Compound  Symmetry  Case  Functional  VBM depth below vacuum [eV]
BaBi3O4SeI  Pmn21  (010) surface  DFT (r2SCAN)  6.1